crystal	space group	case	method	calculated band gap [eV]
Cs2TeCl4Br2	I4/mmm	(101) surface, 12.2 Å film	N12-SX	3.26